{"compound": "aqueous [Hf(C9H6NO)(OH)(H2O)5]²⁺", "system": "dodecahedral, singlet, ligand bound by 1 phenolic O and 1 ring N; ligand, in any protonation state: 8-hydroxyquinolinate", "method": "B3LYP-D4/C-PCM with 12 explicit outer waters", "⟨r(Hf–O_phenolic)⟩ [Å]": 2.145, "avg. d(Hf–N_ring) [Å]": 2.417, "Hf–O(H) bond length (avg.) [Å]": 2.045, "mean Hf–O(aqua) distance [Å]": 2.278, "number of H-bonds donated by the solute to the outer waters": 9, "number of H-bonds accepted from outer-shell waters": 4}